First-principles data

A Zn atom (bonded to 4 O at 1.92 to 2.09 Å) in low-density amorphous structure of InGaZnO4 at 5.24 grams per cubic centimetre (pristine structure from quench run 4) was studied in HSE06 on r2SCAN geometries (remark: such values missed their lab check; a learned potential made the glass), where its ⁶⁷Zn NQCC (C_Q) equals 19.5 MHz.